Computed values

| crystal | space group | system | observed | theory | remark | result |
|---|---|---|---|---|---|---|
| InGaAs2 | Amm2 | - | - | PET-OMAD-S+D3(BJ) (machine-learned potential) | - | volume per atom 24.6 Å³/atom |
| NbWS2Se2 | - | neutral W vacancy in a sheet, 36-atom cell, from the pure elements | - | r²SCAN | doubtful: it includes the strain energy of another functional's geometry | defect formation energy 5.03 eV |
| Ga4AlP5 | Imm2, No. 44 | - | - | HSE06@PBE | - | computed Eg^dir 2.426 eV |
| TaNbW3(110) slab | I4mm, No. 107 | 4.6 Å thick layer | - | GGA-PBEsol | doubtful: it includes the strain energy of another functional's geometry | specific surface energy 3.20 J m-2 |
| boron nitride (BN) | P-6m2, No. 187 | freestanding sheet, 3L | - | rVV10 | - | ionization energy 5.82 eV |
| tetragonal silver gallium sulfide | - | - | formation enthalpy -302.8 kJ/mol (298 K, EMF) | r²SCAN | doubtful: it includes the strain energy of another functional's geometry | formation energy -0.63 eV/atom |
| ZrTiSi4(010) slab | Amm2, No. 38 | 5.4 Å thick layer | - | GGA-PBE | - | average nearest-neighbour interatomic distance 2.519 Å; film thickness (nucleus to nucleus) 3.899 Å; closest atom–atom distance 2.370 Å |
| HfZrSn2S8 | Pm, No. 6 | freestanding sheet, 2L | - | HSE06@PBE | - | computed bandgap 2.16 eV |
| zinc gallate (ZnGa2O4) | I41/amd, No. 141 | Au(Zn), sublattice concentration 1/4 | - | SevenNet-0 (machine-learned potential) | - | substitution energy E_sub 4.20 eV |
| L10 PtPd | - | Fe(Pt), doped with 6.25% iron and biaxially strained by -0.75% in the (001) plane | - | GGA-PBE | - | net spin magnetic moment per cell 6.422 μ_B; maximum spin magnetic moment on a single atom 3.309 μ_B |
| IrNiSi2 | Pmc21 | - | - | PET-OMat-S (machine-learned potential) | - | formation energy -0.58 eV/atom |
| HfZrO4 | P21/m | (010) surface, 5.4 Å film | - | GGA-PBEsol | - | conduction band minimum below the vacuum level 2.76 eV |